Calculated properties

[r2SCAN+rVV10] bare Pt(111), O atom (bonded to Mo) of intact adsorbed MoO2Cl2, coverage 0.94 per nm² (remark: partly dissociated, with a bond stretched by over 18%): internuclear distance of the oxygen-molybdenum bond = 1.68 Å, height above the topmost non-hydrogen atom of the adsorbate-free surface = 3.6 Å
[r2SCAN+rVV10] bare β-Ga2O3(010), O atom (bonded to Mo, and to Ga of the surface) of intact adsorbed MoO2Cl2, coverage 0.73 per nm² (remark: the surface is metastable, as it has a lower form; at best metastable, as a reacted form is lower): internuclear distance of the oxygen-molybdenum bond = 1.76 Å, O(adsorbate)-Ga(surface) bond distance = 1.89 Å, height above the topmost non-hydrogen atom of the adsorbate-free surface = 1.3 Å
[r2SCAN+rVV10] Ni(111) (clean surface), O atom (in ClMoO2; bonded to Mo, and to 2 Ni of the surface) of reacted MoO2Cl2 (split into ClMoO2 (on Ni) and Cl (on Ni)), at a coverage of 1.20/nm² (remark: other products may be lower): internuclear distance of the oxygen-molybdenum bond = 1.80 Å, shortest adsorbate–surface O–Ni distance = 2.03 Å, maximum O–Ni bond distance to the substrate = 2.18 Å, height above the topmost non-hydrogen atom of the adsorbate-free surface = 1.8 Å